Calculated properties

[PET-OMat-S (machine-learned potential)] Sr3Ti2O6 (space group I4/mmm), (101) surface, 11.5 Å film: surface energy σ = 0.7 J m⁻²
[HISS] rhombohedral TiTa3C4 (space group #166), (11-20) surface, 7.8 Å thick (remark: doubtful: it includes the strain energy of another functional's geometry): surface energy σ = 3.9 J m⁻²
[PET-OMAD-S (machine-learned potential)] tetragonal CaRbSb (space group #129), (100) surface, 16.0 Å thick: surface energy σ = 0.4 J m⁻²
[r²SCAN+D3(BJ)-ATM] tetragonal Ru2Ti3 (space group #123), (110) surface, 6.5 Å thick (remark: doubtful: it includes the strain energy of another functional's geometry): surface energy σ = 2.8 J m⁻²
[hybrid DFT (HSE06)] InAl3N2P2 (space group P3m1), (11-20) surface, 8.8 Å film (remark: doubtful: it includes the strain energy of another functional's geometry): surface energy σ = 0.0 J m⁻²
[DFT (PBEsol)] trigonal B3P2As (space group #156), (11-20) surface, 4.9 Å thick: surface energy σ = 2.0 J m⁻²
[HISS] perovskite GaLuO3 (space group #62), (100) surface, 8.3 Å thick (remark: doubtful: it includes the strain energy of another functional's geometry): surface energy σ = 1.5 J m⁻²
[MS1] BaLaNi2As2 (space group P-3m1), (11-20) surface, 8.2 Å film (remark: doubtful: it includes the strain energy of another functional's geometry): surface energy σ = 1.0 J m⁻²
[hybrid DFT (HSE06)] Co8Au (space group I4/mmm), (001) surface, 7.1 Å film (remark: doubtful: it includes the strain energy of another functional's geometry): surface energy σ = 1.6 J m⁻²
[DFT (PBEsol)] rhombohedral Ga3InLa4 (space group #166), (11-20) surface, 10.6 Å thick (remark: doubtful: the cells may differ in a second way, such as a distortion that only some of them made, so their differences needn't come from the stated change): surface energy σ = 0.9 J m⁻²
[DFT (r2SCAN)] TaNb4Mn5 (space group P4/mmm), (101) surface, 8.9 Å film: surface energy σ = 3.4 J m⁻²
[DFT (LDA)] tetragonal In3Zr (space group #139), (100) surface, 6.3 Å thick (remark: doubtful: it includes the strain energy of another functional's geometry): surface energy σ = 1.4 J m⁻²